compound & space group & method & remark & net spin moment [μB/atom] & experiment \\
\hline
trigonal SrMnFeAs$_{2}$ & No. 164 & DFT-r2SCAN & - & 0.0 & - \\
Y2CBr & P63/mmc & DFT-r2SCAN & - & 0.0 & - \\
Ba$_{2}$Mn$_{3}$O$_{8}$Y & P4/mmm, #123 & DFT-r2SCAN & the magnetic order is undecided & 0.0 & - \\
cubic CsMnCl$_{3}$ (caesium manganese chloride) & No. 221 & r2SCAN+U+rVV10 & - & 0.0 & - \\
cubic FeF$_{3}$ (ferric fluoride) & No. 221 & r2SCAN+U & - & 0.0 & - \\
monoclinic KFeS$_{2}$ (potassium iron disulfide) & No. 15 & DFT-r2SCAN & - & 0.0 & - \\
rhombohedral Fe$_{3}$AlO$_{6}$ & No. 155 & PBE+U & - & 0.0 & - \\
L21 Co$_{2}$TaAl & - & DFT-r2SCAN & - & 0.5 & saturation moment per atom = 0.375 μB (L2_1) \\
SrZn(CO3)2 & P-4n2 & DFT-r2SCAN & - & 0.0 & - \\
Sr3NiO4 & Pm-3m & DFT-r2SCAN & - & 0.0 & - \\
tetragonal RbCoO$_{2}$ & No. 122 & DFT-r2SCAN & - & 0.0 & - \\
cubic BaLaFe$_{2}$O$_{6}$ & No. 225 & DFT-r2SCAN & - & 0.0 & - \\
tetragonal BaSr$_{2}$SiO$_{5}$ & No. 140 & DFT-r2SCAN & - & 0.0 & - \\
tetragonal NaMn$_{2}$GaO$_{4}$ & No. 82 & DFT-r2SCAN & - & 0.0 & - \\